Simulation summary

Crystal & Space group & Case & Method & Remark & Result \\
\hline
ordered Hf$_{0.5}$Zr$_{0.5}$O$_2$ & Pc, no. 7 & missing O atom, ordered alloy, ground-state structure in each charge state & DFT (r2SCAN) & its two charges lie on unlike sites or axes; not checked against measurements & ε(0/+) − E$_v$ 3.09 eV; pressure derivative of the (+1/0) level position above the valence-band maximum -6 meV/GPa; d[E$_C$ − ε(+1/0)]/dP 19 meV/GPa \\
O⁺ fragment ion production via e⁻ + SnO(OH)$_2$ → Sn(OH)$_2$ + O⁺ + 2e⁻ in the gas phase & - & - & PBE0-D3(BJ)//ωB97X-D3(BJ) & not checked against measurements & reaction threshold energy from thermochemistry at 0 K 16.14 eV \\
amorphous HfO$_2$ with 6.7×10¹⁴ OH/cm² & - & reaction O-[C3H9Si]* + Hf(NEtMe)4 → O-Hf(NEtMe)3* + [C3H9Si]NEtMe (Hf(NEtMe)4 = tetrakis(ethylmethylamido)hafnium) at a full inhibitor layer of (dimethylamino)trimethylsilane (bound by SiMe3(NMe2) + H* → SiC3H9* + C2H7N; 2.5 per nm²), less one molecule per cell,, supercell area of 1.19 nm² & optB88-vdW//r²SCAN+rVV10 & not checked against measurements; crowded by its periodic images; one patch of a glass that a learned potential made; other bonds change too & reaction barrier from the adsorbed state 1.35 eV \\
HCl-covered GaN(10$\bar{1}$0) (4.1 HCl/nm², initially bare) & - & cell area 0.99 nm² & RPBE//r²SCAN+rVV10 & - & change in vacuum level on surface modification, aligned to the potential in the slab interior 1.37 eV \\
amorphous In-Zn-O with In:Zn = 1:2 & - & O atom (neighbours Zn at 1.92 Å (which has 4 O), In at 2.02 Å (4 O), In at 2.05 Å (5 O); 2.64 Å from the defect) at an O vacancy holding one H (charge +1; as H on metal; the missing O was bonded to 3 In and 1 Zn; nearest metals Zn at 2.1 Å, In at 2.1 Å, In at 2.6 Å, In at 3.1 Å and In at 3.2 Å) & DFT (r2SCAN) & such values missed their lab check; a learned potential made the glass & ¹⁷O quadrupole coupling constant (C_Q) 5.20 MHz; quadrupolar asymmetry 0.18 \\
atomic F on the Si-terminated C54-TiSi2(111) surface & - & axes a < b < c, 1.5 F atoms/nm², most stable site & BEEF-vdW on rescaled rev-vdW-DF2 geometries & the same calculation in rev-vdW-DF2 missed its lab check on pure metals; the clean surface is partly reconstructed & adsorption energy (F taken from gaseous HF minus ½ H2, negative if exothermic) -1.18 eV \\
Mo at an Ti site in a-TiSi & - & averaged over the different sites & DFT (r2SCAN) & a learned potential made the glass & Bader effective charge of Mo, positive for electron loss 0.05 e; Bader volume of Mo 17.1 Å^3; μ(Mo) 0.0 Bohr magnetons; d$_{NN}$ of Mo 2.50 angstrom \\
reaction Mo(EtCp)2* → Mo(EtCp)* + (EtCp)* on Mo(110) & - & - & rev-vdW-DF2 & - & breaking Mo-C bond distance at the TS 3.22 angstrom; ν‡ (magnitude of the imaginary frequency, fixed slab) 15 1/cm; net Bader charge on the adsorbate in the activated complex -1.12 e; ZPE correction to E$_a$,fwd 0.06 eV \\
splitting of surface-bound CH$_2$C(CH)CH$_2$ into surface-bound CH$_2$C(C)CH$_2$ and one hydrogen adatom on the (001) face of beta-Mo$_2$N terminated by molybdenum and nitrogen & - & - & harmonic transition-state theory on rev-vdW-DF2 & this method missed its lab check on barriers; the program warned about an electronic state & decadic logarithm of the forward rate coefficient in s⁻¹ at 200 °C 11.7; decadic logarithm of the forward rate coefficient in s⁻¹ at 300 °C 11.9; decadic logarithm of the forward rate coefficient in s⁻¹ at 400 °C 12.1; common logarithm of the rate constant of the back reaction in s⁻¹ per site, at 300 °C and unit coverages 9.0 \\
single Ca adatom on free-standing monolayer h-BN containing a B monovacancy with its 3 edge atoms substituted by O & - & - & r²SCAN+rVV10 & this method missed its lab check & E$_{sheet}$ + E$_{free}$ atom − E$_{sheet}$+atom at the most stable site 0.78 eV; penetration transition-state energy vs. free atom 1.91 eV; E$_f$ at the lowest-energy site (μ_Ca = bulk Ca) 1.46 eV; transition-state energy of through-layer migration, bulk calcium as reference 4.14 eV; energy change from an adatom on the pristine sheet to the most stable site -0.58 eV; energy relative to an adatom on the pristine sheet at the transition state for passing through 2.10 eV \\
a-InGaZnO (In:Ga:Zn = 2:1:1) & - & O atom (bonded to 2 In, 1 Ga and 1 Zn at 1.82 to 2.44 Å), quenched structure 2, no defects & LAK on r²SCAN geometries & such values missed their lab check; a learned potential made the glass & ¹⁷O quadrupole coupling constant (C_Q) 4.53 MHz \\
the reaction Ru(chd)(CO)* → Ru(CO)* + chd* on Al-terminated RuAl(100) & - & chd: 1,3-cyclohexadiene & rev-vdW-DF2 & this method puts whole depositions too far uphill & ΔE$_r$ (each adsorbed species calculated separately) 0.67 eV \\
amorphous In-Ga-O with In:Ga = 3:1 & - & 54 In atoms, quenched structure 4, no defects & DFT (r2SCAN) & not checked against measurements; a learned potential made the glass & standard deviation of per-atom In 1s binding-energy shifts in the initial-state approximation 0.27 eV; lowest initial-state In 1s BE shift relative to the site average -0.91 eV; ΔBE_max(In 1s) (initial-state approximation, referenced to the site average) 0.57 eV \\
reaction Co(tmeda)* → Co(CH3N(CH2)CH2CH2N(CH3)CH3)* + H* on Co/Si-terminated CoSi(100) & - & tmeda: tetramethylethylenediamine & harmonic transition-state theory on rev-vdW-DF2 & this method missed its lab check on barriers & decadic logarithm of the forward rate coefficient in s⁻¹ at 200 °C 8.0; decadic logarithm of the forward rate coefficient in s⁻¹ at 300 °C 8.7; decadic logarithm of the forward rate coefficient in s⁻¹ at 400 °C 9.3; common logarithm of the rate constant of the back reaction in s⁻¹ per site, at 300 °C and unit coverages 6.7 \\
ZrSiO$_4$ glass & - & reaction Zr-O + H2O → Zr-OH + H-O of one molecule with one Zr-O bond, attack at the Zr of one ZrO7 unit, on a typical 2.23 Å bond whose leaving O is shared by 4 Zr at 97°, 109° and 140° to it & PBE0-D3(BJ) on r²SCAN+rVV10 geometries & a learned potential made the glass & calculated gamma-point energy gap of the simulation cell before exposure to the molecule 6.26 eV; calculated reactant-state energy gap of the cell at the Gamma point (molecule alongside) 6.28 eV \\
H at an interstitial site in amorphous InGaZnO$_4$ formed by cooling at 3 K/ps & - & 168-atom supercell, sample 2 & DFT (r2SCAN) & a learned potential made the glass; not checked against measurements & mean energy over all O sites relative to the most stable form found, charge +1 0.80 eV; σ(E) across all O sites at charge +1 0.35 eV \\
m-phase ZrO$_2$ (P21/c) with a titanium content of 6.25% of all cations & - & Zr$_{30}$Ti$_2$O$_{64}$ SQS supercell, one configuration, matched to the polar phase's (001) plane at +3% biaxial strain, own lowest-energy orientation & HSE06 on r²SCAN+rVV10 geometries & not checked against measurements & top of the occupied states relative to that of the polar orthorhombic Pca2_1 film, anion-aligned 0.04 eV; conduction-band offset relative to the polar Pca21 film (anion-aligned) -0.03 eV \\
5-layer stack of BN in Ab Bc Ca Ac Ba stacking & - & stacking listed bottom to top, anions in uppercase & DFT (LDA) & not checked against measurements & fixed lattice constant (a = a$_{monolayer}$) 2.489 angstrom; electrostatic potential jump from the vacuum below to the vacuum above 147.5 mV; 2D sheet polarization normal to the plane (positive toward the top) 1.306 pC/m \\
antipolar orthorhombic (Pbca) HfO2 with Ba on 3.12% of the cation sites and compensating vacancies on 1.56% of the O sites & - & clamped to the polar phase's (001) plane at +1% biaxial strain, in its own lowest orientation, one quasi-random Hf31BaO63 cell & DFT (PBEsol) & not checked against measurements & relative energy with respect to the ferroelectric Pca2_1 film -21.8 meV per formula unit \\
bulk solid CuCl$_2$ & C2/m & etch reaction CuCl2(s) + Hhfac(g) → CuCl(hfac)(g) + HCl(g) & rev-vdW-DF2//r²SCAN+rVV10 & only r2SCAN+rVV10 has a lab check's verdict & overall energy of reaction per atom etched 1.39 eV \\
HCl adsorption on SH- and H-covered Ge(100)-2×1, one SH and one H per dimer, all SH on the same side of the row & - & molecular adsorption, coverage 0.78 nm⁻² & r²SCAN+rVV10 & - & Bader charge on the adsorbate (net, positive for electron loss) -0.07 e; adsorption-induced vacuum level shift 0.16 eV \\
gaseous WF4(OH) & - & name: tetrafluoro(hydroxo)tungsten & ωB97M-V//ωB97X-D3(BJ) & not checked against measurements; a ground state's spin is unsure & adiabatic electron affinity 1.94 eV; anion VDE 2.68 eV \\
SiH$_2$Cl$_2$* → SiH$_2$Cl* + Cl* on Si-precovered Ni/Si-terminated NiSi(111) (2.6 Si/nm²) & - & A = 1.16 nm² & harmonic transition-state theory on RPBE//rev-vdW-DF2 & - & common logarithm of the rate constant of the back reaction in s⁻¹ per site, at 300 °C and unit coverages -2.0; base-10 logarithm of the reactive sticking coefficient at 300 °C -14.1 \\
*Ta(CH$_2$)(CH$_3$)$_2$Cl$_2$ → *Ta(CH$_3$)$_2$Cl$_2$ + *CH$_2$ on the Si-terminated (10$\bar{1}$2) facet of TaSi$_2$ & - & - & harmonic transition-state theory on rev-vdW-DF2 & this method missed its lab check on barriers; the barrier may be far too high, as the path may not begin at the reactant's lowest pose & decadic logarithm of the forward rate coefficient in s⁻¹ at 200 °C 2.5; decadic logarithm of the forward rate coefficient in s⁻¹ at 300 °C 4.2; decadic logarithm of the forward rate coefficient in s⁻¹ at 400 °C 5.5 \\
one Rh atom on free-standing monolayer 1T-PtSe2 with one Pt vacancy & - & - & HSE06+rVV10 on r²SCAN+rVV10 geometries & the same calculation in r2SCAN+rVV10 missed its lab check; a much deeper state that heals the lattice may be missing; a lower state that displaces an atom of the sheet isn't counted & E$_{sheet}$ + E$_{free}$ atom − E$_{sheet}$+atom at the most stable site 6.21 eV; energy change from an adatom on the pristine sheet to the most stable site -3.73 eV \\
β-Si3N4 & P63/m & P on N's site, on the N site with 3 Si neighbours at a mean 1.74 Å, net spin 0 μB at charge 0 and 1 μB at charge -1 & DFT (r2SCAN) & one charge is never the lowest (negative U); from an extrapolated curve; such barriers missed their lab check, and real ones can be far lower & classical barrier for electron capture at charge state 0 (configuration-coordinate diagram) 0.23 eV; ΔE$_b$ for e⁻ capture (Marcus), initial charge state 0 0.25 eV; Marcus barrier height for hole trapping at the defect with charge -1 1.25 eV \\
Σ43 (335)[1-10] symmetric tilt grain boundary in fcc Al & - & - & DFT (PBEsol) & the same calculation in r2SCAN missed its lab check & interfacial energy of the grain boundary 0.465 J/m^2 \\
bare W(110) & - & WCl5 adsorbed on a full inhibitor layer of acetylacetone (enol) (bound by Hacac → C5H7O2* + ½ H2; 2.7 per nm²), less one molecule per cell,, 1.48 nm² cell & transition-state theory on r²SCAN+rVV10 & not checked against measurements; with estimated vibrations & Arrhenius activation energy for molecular desorption (400 °C) 6.00 eV; log10 of the pre-exponential factor for molecular desorption in s⁻¹ at 400 °C 17.6; log10 of the rate constant for non-dissociative desorption in s⁻¹ at 250 °C -40.3; log10 of the rate constant for non-dissociative desorption in s⁻¹ at 400 °C -27.4; log10 of the rate constant for non-dissociative desorption in s⁻¹ at 550 °C -19.2 \\
the gas-phase silylation TaBr5 + Si2H6 → Ta(SiH3)Br4 + SiH3Br & - & - & r²SCAN-D4//ωB97X-D3(BJ) & not checked against measurements & H(products) − H(reactants) at 298 K 37.9 kJ mol⁻¹ \\
bilayer of α-In2Se3-type Ga2S3 (fourfold side down) in AbBcA BcCaB stacking & - & stacking listed bottom to top, anions in uppercase & DFT (LDA) & not checked against measurements & valence-band maximum (VBM) vs. vacuum above the slab -6.925 eV; conduction band edge E$_c$ relative to the vacuum level on the upper side -6.645 eV \\
H$_3$PO$_4$-assisted hydrolysis of the Si–O bond in the silicon oxynitride cluster model Si(NH$_2$)$_3$-OSiH$_3$ in aqueous solution & - & plus 3 explicit H2O, etchant conc. 1 M, proceeding associatively & r²SCAN-D4/SMD//B3LYP-D4 & this method missed its lab check; in ωB97M-V/SMD it lies below a neighboring minimum, so is no barrier from that side & Gibbs energy ΔG of transition state 3 (involving 2 hydrogen transfers) at 25 °C referenced to the reactants at infinite separation -20.0 kJ mol⁻¹; G(TS4) − G(separated reactants) for H transfer at 25 °C -60.7 kJ mol⁻¹ \\
Ni2VAl & Fm-3m & - & hybrid DFT (HSE06) & not checked against measurements; the lattice has imaginary phonons at 295 K in one or more functionals; this method has a lower state, which isn't used & Sharvin conductance per unit area through the (001) plane 0.604 ×10¹⁵ S/m²; Sharvin conductance per unit area through the (110) plane 0.643 ×10¹⁵ S/m²; Sharvin conductance per unit area through the (111) plane 0.673 ×10¹⁵ S/m²; ⟨G/A⟩ in the ballistic limit, averaged over all plane normals 0.646 ×10¹⁵ S/m² \\